HSE06-D3(BJ)//r2SCAN+rVV10 with a ωB97M-V cluster correction run on α-cristobalite SiO2(101) with 4.9 single silanols per nm², reaction O-Al(iBu)2* → O-AlH(iBu)* + Me2C=CH2 (β-hydride elimination; following O-H* + Al(iBu)3 → O-Al(iBu)2* + isobutane; the grafted Al is bonded to one O and one OH of the surface), 1.63 nm² cell (remark: not checked against measurements; a higher saddle may lie on the way) finished: barrier height ΔE‡ = 1.93 eV, reverse barrier from the adsorbed products = 0.68 eV